DFT results

formula & system & theory & Cu 2p3/2 core-level binding energy relative to E_F (calibrated against one experimental peak) [eV] & XPS chemical shift of Cu 2p3/2 from the substrate component [eV] \\
\hline
adsorbate-free Cu(111) & surface Cu atom (bonded to 9 Cu, and to 2 C of the adsorbate; 0.2 Å above the adsorbate-free surface's top heavy atom) beside intact adsorbed C2H4, coverage 1.14 per nm² & PBEsol ΔSCF on r²SCAN+rVV10 geometries & 933.01 & 0.20 \\